RPBE on r2SCAN+rVV10 geometries gives one Ca atom on free-standing graphene bearing a double vacancy with 4 rim substitutions alternating between N and O (remark: not checked against measurements; leaving the opening costs more) a barrier to pass through the sheet from where it lands of 1.32 eV.
optB86b-vdW on r2SCAN geometries gives diffusion of interstitial W in C1 Mo1 [P-6m2, #187] (remark: not checked against measurements) a migration barrier (in all three dimensions) of 3.67 eV, a solution energy at the highest saddle (against bulk W) of 12.47 eV, an energy of the true interstitial above the lowest form, where it takes a host atom's site of 0.65 eV and a migration barrier as a true interstitial, never resting on a host atom's site of 3.02 eV.
HSE06 predicts that a pair made of a Hf-on-Al substitution and an Y-on-Al substitution in sapphire (Al2O3) (lowest-energy structure taken separately for each charge) (remark: the supercell may bias an open shell's anisotropy; not checked against measurements) has a transition level above the valence band top at a hydrostatic volume change of -1.5% (+1/0) of 6.548 eV, a transition level above the valence band top at a hydrostatic volume change of +1.5% (+1/0) of 6.443 eV, a transition level above the valence band top at -2% biaxial strain in the (001) plane (+1/0) of 6.565 eV, a transition level above the valence band top at +2% biaxial strain in the (001) plane (+1/0) of 6.191 eV, a transition level above the valence band top at -1% strain under uniaxial stress along [100] in the most favourable orientation (+1/0) of 6.506 eV and a transition level above the valence band top at +1% strain under uniaxial stress along [100] in the most favourable orientation (+1/0) of 6.441 eV.
r2SCAN on r2SCAN+rVV10 geometries predicts that a substrate-free ZrO2 film with a thickness of 6 cation layers, cut parallel to the (001) plane of the polar Pca21 crystal (polarization along c, 1×2 surface cell, positive and negative polar surfaces bearing 2 OH⁻ and 2 H⁺ respectively, La-doped (2 on Zr sites, with 1 O vacancy, per 53 Å² cell), dopants in the surface cation layer on the negative side) (remark: the same calculation in r2SCAN+rVV10 missed its lab check; the doped film is only metastable with the dopants in the middle; includes a rearrangement of a face with the dopants in the middle) has a segregation energy from the film's middle (negative if favorable) of -0.821 eV per La.
r2SCAN predicts that Cu on Ga's site next to Sn on Ga's site in zinc-blende GaAs [F-43m] (charge -1, atom: Cu with 4 As at 2.35 Å, part of the defect) has a Bader charge of Cu (ground state) of 0.18 e.
r2SCAN+rVV10 gives the band of the rock of CH3 bonded to Si (the 2nd highest in wavenumber of 4 such; one mode per cell) at the reacting site after the step O-H* + SiMe3Cl → O-SiMe2Cl* + CH4 on α-cristobalite SiO2(101) with 4.9 single silanols per nm² (1.6 nm² cell) (remark: not checked against measurements; the product may have lower forms) an infrared intensity (per cell, field normal to the surface) of 1.5 km/mol.
CCSD(T)//ωB97X-D3(BJ) gives electron-impact dissociative attachment of InCl2(NC4H8) gas forming InCl(NC4H8) and Cl⁻ (ligand: pyrrolidino) (remark: not checked against measurements) a thermochemical threshold energy at 0 K of 0.15 eV.
r2SCAN gives MgZnO2(Pmc21):Sn_Mg 12.5%, 2.6×10²¹ cm⁻³ (atomically ordered alloy, neutral dopants on a regular lattice, r2SCAN cell of the dopant-free crystal, SOC off) (remark: not checked against measurements; the host is distorted throughout the cell) a mean energy of the Sn p level in the conduction band (above the valence band edge) of 5.12 eV, a bottom of the Sn p level in the conduction band (above the valence band edge) of 4.75 eV, a top of the Sn p level in the conduction band (above the valence band edge) of 5.77 eV, a filling of the Sn p level in the conduction band of 0.0 % and a share on Sn of the Sn p level in the conduction band of 30 %.
rev-vdW-DF2 predicts that an ordered monolayer of the phosphonic acid C6H7O3P (R-PO(OH)2 → RPO3H* + ½ H2, R = phenyl) on clean silver (111) surface (molecular coverage 3.47 nm⁻², 1 per periodic cell) (remark: not checked against measurements) has a reaction energy per molecule (from the uncoated surface and the gas, negative if favourable) of -1.32 eV, a reaction energy per area (from the uncoated surface and the gas, negative if favourable) of -4.6 eV/nm² and a work function of the uncoated surface of 4.81 eV.
r2SCAN gives Pd on C's site in WC [P-6m2] a Bader charge of Pd of -0.66 e, a magnetic moment of Pd of 0 μB, a relaxation volume of 14.0 Å³, a shortest Pd-W distance of 2.38 Å and a shortest Pd-C distance of 2.82 Å.
r2SCAN predicts that 3C-SiC (F-43m) with Se on 3.12% of the C sites (1.5×10²¹ cm⁻³) (periodic array of neutral dopants, at the undoped r2SCAN lattice, no spin-orbit coupling) (remark: not checked against measurements; the Fermi level is uncertain) has a Fermi level above the conduction band edge of 0.735 eV.
PBE0-D3(BJ)/SMD//B3LYP-D4 with 12 explicit outer waters gives the aqueous-phase reaction In(C10H13N2O8)(H2O) + H2O → In(C10H12N2O8)(H2O)2⁻ + H⁺ (ligand, in any protonation state: ethylenediaminetetraacetate) (remark: the same calculation in ωB97M-V/SMD missed its lab check; the method's mean absolute error on like measurements is 2.2 log units) a pKa at 25 °C of 4.6.
r2SCAN with semicore states gives a Ga atom (bonded to 4 O at 1.82 to 1.90 Å) in amorphous Ga-Zn-O with Ga:Zn = 2:1 (non-defective cell, melt-quench realization 6) (remark: such values missed their lab check; a learned potential made the glass) a quadrupole coupling C_Q of ⁷¹Ga of -17.5 MHz.
r2SCAN molecular dynamics predicts that one impact of a neutral 15 eV Ar atom on monolayer WS2 (θ = 0°, impact point 0.1 Å from the topmost W, trajectory 1.77 Å and 1.80 Å from two uppermost S atoms, T = 0 K, depth measured downward from the host's top atom, negative above it) (remark: one trajectory, not a mean) has a kinetic energy of the projectile (at 74.4 fs) of 2.72 eV, a kinetic energy of the projectile (at 90.5 fs) of 4.44 eV, a kinetic energy of the projectile (at 103.9 fs) of 5.27 eV and a kinetic energy of the projectile (at 116.7 fs) of 5.42 eV.
LAK on r2SCAN geometries predicts that rutile GeO2:Ti (P42/mnm) with Ti_Ge on 2.08% of Ge sites, 7.5×10²⁰ cm⁻³ (neutral dopants on a regular lattice, r2SCAN cell of the dopant-free crystal, SOC off) (remark: not checked against measurements) has a mean energy of the second-lowest Ti d level in the conduction band (above the valence band edge) of 5.86 eV, a bottom of the second-lowest Ti d level in the conduction band (above the valence band edge) of 5.54 eV, a top of the second-lowest Ti d level in the conduction band (above the valence band edge) of 6.20 eV, a filling of the second-lowest Ti d level in the conduction band of 0.0 % and a share on Ti of the second-lowest Ti d level in the conduction band of 38 %.
PBEsol on HSE06 geometries predicts that a pair made of a Sc-on-Ga substitution and a vacancy on the N sublattice in wurtzite GaN [P63mc, #186] (charge -1, spin 1, about Cs symmetry, nucleus: N with 4 Ga at 1.92 to 2.00 Å, 3.64 Å from the atom with the most spin, mean of 4 alike) (remark: the ground state is unsure) has an isotropic ¹⁴N hyperfine coupling a of 16.4 MHz, an axial ¹⁴N hyperfine coupling b (A∥ = a + 2b) of 1.50 MHz, a quadrupole coupling eQVzz/h of ¹⁴N of -0.19 MHz and a net spin on the atom (in its Voronoi cell) of 0.072 electrons.
r2SCAN gives a Zn atom (bonded to 4 O; 3.33 Å from the defect) at an O vacancy (charge 0; the missing O was bonded to 2 In and 2 Zn; nearest metals In at 1.5 Å, Zn at 2.0 Å, In at 2.5 Å, Zn at 2.5 Å and Zn at 3.3 Å) in amorphous In-Zn-O with In:Zn = 1:5 (remark: not checked against measurements; a learned potential made the glass; includes a lasting rearrangement of the glass; with the core hole its sign may differ) an initial-state Zn 1s binding-energy shift (relative to its element's mean in the defect-free film) of 0.05 eV and an initial-state Zn 1s binding-energy shift (relative to the same atom without the defect) of 0.54 eV.
r2SCAN ΔSCF on HSE06 geometries gives an O atom (bonded to 2 Ga at 1.83 to 2.12 Å and 2 Zn at 2.00 to 2.03 Å; 1.8 Å from the defect's centre; 3.8 Å into the amorphous InGaZnO4 from the interface) at an O vacancy (charge +2; 3.9 Å into the amorphous InGaZnO4 from the interface) in a stack of amorphous Al2O3 on amorphous InGaZnO4 (remark: atoms' shifts narrowly missed their lab check; one small model of the interface; includes a wider rearrangement of the stack; an unsure alignment) a core-level O 1s binding-energy shift (relative to the mean line inside the amorphous InGaZnO4 without the defect) of 0.41 eV.
rev-vdW-DF2 gives the band of the bend of NH bonded to Al and Hf (mixed with the antisymmetric Al-N stretch of NH bonded to three Al; the lower in wavenumber of 2 such; one mode per cell) at the reacting site before the step N-H* + N-Hf(NH2)3* → (N)2Hf(NH2)2* + NH3 (earlier: HfCl4 binds at N-H and loses Cl as HCl, then NH3 replaces the grafted group's Cl with NH2, releasing HCl (three times)) on AlN(10-10) with NH2 and H coadsorbed one per site on all first-layer Al and N atoms respectively (cell covering 0.9 square nanometres) (remark: less sure, as it couples to atoms that were held) a harmonic wavenumber of 654 cm-1.
DD-RSH-CAM gives a Nb-on-Zr substitution in zircon (ZrSiO4) (remark: this method missed its lab check) a highest stable charge of 1 e.
rev-vdW-DF2 gives the surface reaction N2H4(ads) → 2 NH2(ads) on Rh(211) with 1.7 preadsorbed Cp ligands per nm² (1.78 nm² of surface per periodic cell) (remark: the search may have missed a lower arrangement of the layer) a N-N distance in the transition state (breaking bond) of 1.84 Å, a magnitude of the transition state's imaginary frequency (rigid slab) of 382 cm-1, a net Bader charge on the adsorbate in the transition state of -0.03 e and a zero-point correction to the forward barrier of -0.11 eV.
r2SCAN+rVV10 gives EtOH adsorbed on bare NiO(100) (coverage 0.73 per nm², intact) (remark: no Hubbard U) a net Bader charge on the adsorbate of 0.03 e, a vacuum level shift on adsorption of -0.34 eV and a magnitude of the adsorbate's Hirshfeld spin moment of 0.03 μB.
LAK on r2SCAN geometries gives a Ga atom (neighbours O at 1.83, 1.84, 1.86 and 1.87 Å; nearest metal Ga at 3.06 Å; 2.59 Å from the defect) at interstitial H (charge 0; as unbonded H; nearest metals Zn at 2.4 Å, Ga at 2.6 Å, Ga at 2.7 Å, Ga at 2.7 Å and Ga at 2.8 Å) in amorphous Ga-Zn-O with Ga:Zn = 5:1 (remark: a learned potential made the glass; the isotropic part lacks core polarization; this form is never the stable one in HSE06) an isotropic ⁶⁹Ga hyperfine coupling of -44.5 MHz, a principal ⁶⁹Ga hyperfine value (smallest in size) of -43.3 MHz, a principal ⁶⁹Ga hyperfine value (middle in size) of -44.6 MHz and a principal ⁶⁹Ga hyperfine value (largest in size) of -45.6 MHz.
r2SCAN ΔSCF on r2SCAN+rVV10 geometries gives an N atom (bonded to 2 H and C, and to Hf of the surface; donating an H bond to O) of intact adsorbed aniline on hydroxylated monoclinic HfO2(-111), with 2.3 terminal OH, 2.3 bridging OH and 2.3 H2O per nm² (coverage 0.76 per nm²) (remark: its lab check passed, but had no case like this) a core-level N 1s binding energy (from the vacuum level of the adsorbate-free surface, calibrated to one measured line) of 405.00 eV.
LAK on r2SCAN geometries predicts that an O atom (bonded to 2 In and 1 Ga; 2.78 Å from the defect) at an O vacancy with one H 2.7 Å away (charge -1; as H on metal; the missing O was bonded to 1 In and 2 Ga; the metals nearest to the vacant site are Ga at 0.8 Å, In at 2.3 Å, Ga at 2.8 Å, Ga at 3.2 Å and Ga at 3.5 Å) in amorphous In-Ga-O with In:Ga = 1:2 (remark: such values missed their lab check; a learned potential made the glass; metals trap two of the electrons, and in HSE06 such forms are almost never as stable as charge +1) has a quadrupole coupling C_Q of ¹⁷O of 5.59 MHz.
ωB97M-V//r2SCAN+rVV10 predicts that the reaction Hf(SCH3)2* + 2 F* → Hf vacancy + HfF2(SCH3)2(g) at a top Hf atom (originally bonded to 6 F; already out on the surface, 6.3 Å from its lattice site) on HfO2(-111) (monoclinic, fluorinated surface, 18.3 F/nm²) (surface: rebuilt, cell area: 1.31 nm²) (remark: not checked against measurements; includes a rearrangement of the surface; the surface has many rebuilt forms, and lower ones may exist; the surface is metastable, as it has a lower form) has a desorption energy of the etch product of 3.64 eV.
r2SCAN-D4//ωB97X-D3(BJ) gives the bimolecular gas-phase O-transfer step from IrCl(CO)2 + N2O to IrOCl(CO)2 + N2 (remark: the same calculation in ωB97M-V missed its lab check on activation energies; part of the path wasn't followed, so the barrier may be higher; strong spin-orbit coupling is left out; a far lower saddle may exist) an activation enthalpy at 298 K (from separated reactants, singlet path) of 80.9 kJ/mol.
PBEsol predicts that Cr at the Σ9 (114)[1-10] symmetric tilt grain boundary in bcc Mo (one solute atom per 0.84 nm²) (remark: only its sign in r2SCAN was checked against measurements) has a Rice-Wang change in the work of separation per solute atom (negative if embrittling) (solute at its most stable site on either fracture surface) of 0.74 eV.
rev-vdW-DF2 gives an antiparallel bilayer of H-WTe2 on HfS2 in AbC BaB stacking (bottom-up stacking notation, uppercase anions, strained into a commensurate 1×1 cell) (remark: not checked against measurements; rough, as the gap is nearly or fully closed) an electrostatic potential step (vacuum above minus below) of 429.7 mV, an interlayer shear mode of rigid layers of 9.4 cm-1 and an interlayer breathing mode of rigid layers of 26.5 cm-1.
TASK predicts that an interstitial H defect in the near-interface region of an amorphous SiO2/monolayer MoS2 stack (amorphous SiO2 layer, 7.7 Å away from interface 2, bonded to 1 oxygen when the charge is +1 and to 1 silicon when it is -1) (remark: one site in one model; shallow levels aren't counted) has a stable charge with the Fermi level at the VBM of monolayer MoS2 of 1 e and a stable charge with the Fermi level at the CBM of monolayer MoS2 of -1 e.
DD-PBE0 on HSE06 geometries gives Zn on Y's site in cubic Y2O3 [Ia-3] (charge +2, spin 3/2, on the Y site with 6 O at a mean 2.28 Å, about C3 symmetry) (remark: a lower, rearranged state exists; the ground state is unsure) a net spin on all the O atoms of 3.06 electrons, a net spin on all the Y atoms of -0.06 electrons and a net spin on all the Zn atoms of -0.01 electrons.
HSE06 on r2SCAN geometries predicts that an O atom (bonded to 3 Ga; 2.77 Å from the defect) at an O vacancy (charge 0; the missing O was bonded to 3 Ga; nearest metals Ga at 1.5 Å, Ga at 1.7 Å, Ga at 1.9 Å, Ga at 3.6 Å and Ga at 3.6 Å) in amorphous In-Ga-O with In:Ga = 1:5 (remark: such values missed their lab check; a learned potential made the glass; the sign means little, as η is near 1) has a quadrupole coupling C_Q of ¹⁷O of 4.71 MHz.